First-principles data

[r2SCAN+rVV10] Si32P4O74 model of phosphosilicate glass with one phosphorus atom per eight silicon atoms, reaction P=O + H2 → P(H)-OH of one molecule with one P=O bond, at one 1.45 Å bond picked for a low product, with the attacked P bonded to 4 O, and the double bond's O to 1 P, with the molecule beside it, before it reacts (remark: the glass is a bond-switching model): P–O distance for the attacked P and the double-bonded O = 1.45 Å, interatomic distance from the attacked P center to the attacking H of the reacting molecule = 4.48 Å, H(attacking)–H(transferred) distance = 0.74 Å, double-bond O···transferred H distance = 3.66 Å
[rev-vdW-DF2//r2SCAN+rVV10] clean GaSb (110) facet, reaction Bi(CH3)3(g) → Bi(CH3)2* + CH3* (dissociative adsorption; Bi(CH3)2 goes to the Sb atom and CH3 to the Ga atom) at two bonded surface atoms (bare Ga and bare Sb), surface supercell of 1.58 nm² (remark: r2SCAN+rVV10 missed its lab check on barriers; a higher saddle may lie on the way): ΔE‡ (from the adsorbed state) = 1.25 eV, transition state energy with respect to the isolated reactants = 0.57 eV, energy barrier of the reverse step = 1.86 eV, energetic span of the reaction path (largest rise from any state to a later one) = 1.25 eV
[r2SCAN+rVV10//rev-vdW-DF2] reaction HCl* → Cl* + H* on Al/Cu-terminated θ-CuAl2(101) (remark: the same calculation in rev-vdW-DF2 missed its lab check): barrier height from the adsorbed reactant to the transition state = 0.09 eV, energy of the activated complex relative to the reactant in the gas phase = -0.16 eV
[r2SCAN+rVV10] zinc-blende-type AlN alloyed with In and La at cation fractions of 4.17% and 4.17%, respectively, zero stress, one Al44In2La2N48 special quasirandom structure (SQS): mean Al charge state from Bader partitioning, positive for electron loss = 2.49 e, mean La charge state from Bader partitioning, positive for electron loss = 1.79 e, mean In charge state from Bader partitioning, positive for electron loss = 1.51 e, mean N charge state from Bader partitioning, positive for electron loss = -2.42 e